{"formula": "Rb2Na2In2O3", "sg": "P-1, triclinic", "xc": "optB86b-vdW", "mass density [g/cm^3]": 3.99, "formation energy ΔEcp relative to the most competing phases [meV atom⁻¹]": 56}
{"formula": "Li4CaCdO4", "sg": "P2/m", "xc": "r2SCAN meta-GGA", "mass density [g/cm^3]": 3.97, "formation energy ΔEcp relative to the most competing phases [meV atom⁻¹]": 14, "cohesive energy per atom [eV/atom]": 4.16}
{"formula": "Ba3Al2Ge2", "sg": "Immm, orthorhombic", "xc": "r²SCAN+rVV10", "mass density [g/cm^3]": 4.59, "formation energy ΔEcp relative to the most competing phases [meV atom⁻¹]": -21, "cohesive energy per atom [eV/atom]": 3.78, "density of states at the Fermi energy [per eV per atom]": 0.38}
{"formula": "ScCuGe", "sg": "P-62m, hexagonal", "xc": "r2SCAN meta-GGA", "mass density [g/cm^3]": 6.23, "formation energy ΔEcp relative to the most competing phases [meV atom⁻¹]": -62, "cohesive energy per atom [eV/atom]": 4.64, "density of states at the Fermi energy [per eV per atom]": 0.15}
{"formula": "B4CO4", "sg": "I-4, tetragonal", "xc": "r2SCAN meta-GGA", "mass density [g/cm^3]": 3.30, "formation energy ΔEcp relative to the most competing phases [meV atom⁻¹]": 77, "cohesive energy per atom [eV/atom]": 6.70}
{"formula": "Ce(HPO3)2", "sg": "P-3m1, trigonal", "xc": "r²SCAN+rVV10", "mass density [g/cm^3]": 3.36, "formation energy ΔEcp relative to the most competing phases [meV atom⁻¹]": 120, "cohesive energy per atom [eV/atom]": 5.29}
{"formula": "Be2ThN2", "sg": "P-3m1, trigonal", "xc": "r2SCAN meta-GGA", "mass density [g/cm^3]": 9.01, "formation energy ΔEcp relative to the most competing phases [meV atom⁻¹]": 243, "cohesive energy per atom [eV/atom]": 5.69, "density of states at the Fermi energy [per eV per atom]": 0.13}
{"formula": "NiSi2", "sg": "Pnnm", "xc": "r2SCAN meta-GGA", "mass density [g/cm^3]": 4.72, "formation energy ΔEcp relative to the most competing phases [meV atom⁻¹]": 193, "cohesive energy per atom [eV/atom]": 4.82, "density of states at the Fermi energy [per eV per atom]": 0.28, "experiment": "NiSi2 (Fm-3m): density 4.83 g/cm³"}
{"formula": "Sc3Mg2Hf2Al13", "sg": "P4/mmm, tetragonal", "xc": "r2SCAN meta-GGA", "mass density [g/cm^3]": 4.24, "formation energy ΔEcp relative to the most competing phases [meV atom⁻¹]": 32, "cohesive energy per atom [eV/atom]": 4.16, "density of states at the Fermi energy [per eV per atom]": 0.30}
{"formula": "TaMoN", "sg": "P4/nmm, tetragonal", "xc": "DFT (PBE)", "mass density [g/cm^3]": 12.90, "formation energy ΔEcp relative to the most competing phases [meV atom⁻¹]": -2, "cohesive energy per atom [eV/atom]": 7.33, "density of states at the Fermi energy [per eV per atom]": 0.25}
{"formula": "ScIrBi", "sg": "Cmcm, orthorhombic", "xc": "r²SCAN+rVV10", "mass density [g/cm^3]": 11.06, "cohesive energy per atom [eV/atom]": 5.33, "density of states at the Fermi energy [per eV per atom]": 0.55}
{"formula": "AcRhSi", "sg": "P2_13, cubic", "xc": "r2SCAN meta-GGA", "mass density [g/cm^3]": 8.56, "formation energy ΔEcp relative to the most competing phases [meV atom⁻¹]": -87, "cohesive energy per atom [eV/atom]": 5.57, "density of states at the Fermi energy [per eV per atom]": 0.30}
{"formula": "NaBaPtSb", "sg": "F-43m, cubic", "xc": "r2SCAN meta-GGA", "mass density [g/cm^3]": 8.04, "cohesive energy per atom [eV/atom]": 3.42, "density of states at the Fermi energy [per eV per atom]": 0.01}
{"formula": "NaRaAl4O6N", "sg": "P6_3mc, hexagonal", "xc": "DFT (PBEsol)", "mass density [g/cm^3]": 4.73}
{"formula": "ThTeI2", "sg": "C2/m", "xc": "r²SCAN+D4", "mass density [g/cm^3]": 6.72, "formation energy ΔEcp relative to the most competing phases [meV atom⁻¹]": 1}
{"formula": "YPt2Si2", "sg": "C2/m", "xc": "DFT (PBEsol)", "mass density [g/cm^3]": 10.43, "density of states at the Fermi energy [per eV per atom]": 0.30}
{"formula": "La3Pt2", "sg": "Pm-3m", "xc": "r²SCAN+rVV10", "mass density [g/cm^3]": 7.89, "formation energy ΔEcp relative to the most competing phases [meV atom⁻¹]": 793, "cohesive energy per atom [eV/atom]": 5.22, "density of states at the Fermi energy [per eV per atom]": 1.51}
{"formula": "2H-GaAs", "xc": "r2SCAN meta-GGA", "mass density [g/cm^3]": 5.28, "formation energy ΔEcp relative to the most competing phases [meV atom⁻¹]": 11, "cohesive energy per atom [eV/atom]": 3.30, "experiment": "GaAs (F-43m): density 5.3161 g/cm³ (298 K, given as specific gravity), cohesive energy 156 kcal/mol (four-coordinate structure)"}
{"formula": "Ti5(CN2)HeN5", "sg": "P4/mmm, tetragonal", "case": "ISPIN = 1", "xc": "r2SCAN meta-GGA", "mass density [g/cm^3]": 4.37, "cohesive energy per atom [eV/atom]": 5.89, "density of states at the Fermi energy [per eV per atom]": 0.208}
{"formula": "SrLuPd2Ag", "sg": "Pmmn, orthorhombic", "xc": "r2SCAN meta-GGA", "mass density [g/cm^3]": 8.65, "formation energy ΔEcp relative to the most competing phases [meV atom⁻¹]": 48, "cohesive energy per atom [eV/atom]": 4.08, "density of states at the Fermi energy [per eV per atom]": 0.44}
{"formula": "GdRh2B2C", "sg": "I4/mmm, tetragonal", "xc": "r2SCAN meta-GGA", "mass density [g/cm^3]": 8.88, "formation energy ΔEcp relative to the most competing phases [meV atom⁻¹]": -9, "cohesive energy per atom [eV/atom]": 6.47, "density of states at the Fermi energy [per eV per atom]": 0.33}
{"formula": "CsAuF6", "sg": "R-3m", "xc": "r2SCAN meta-GGA", "mass density [g/cm^3]": 4.91, "formation energy ΔEcp relative to the most competing phases [meV atom⁻¹]": 10, "cohesive energy per atom [eV/atom]": 2.84}
{"formula": "ThN2H2", "sg": "Pa-3, cubic", "xc": "r²SCAN+rVV10", "mass density [g/cm^3]": 7.84, "formation energy ΔEcp relative to the most competing phases [meV atom⁻¹]": 114, "cohesive energy per atom [eV/atom]": 5.11, "experiment": "ThN2H2 (R-3m): density 7.01 g/cm³ (powder, X-ray density)"}
{"formula": "Pb(OH)Cl", "sg": "C2/m, monoclinic", "xc": "r²SCAN+rVV10", "mass density [g/cm^3]": 6.23, "formation energy ΔEcp relative to the most competing phases [meV atom⁻¹]": -36, "experiment": "density 6.05 g/cm³ (paralaurionite, 288 K)"}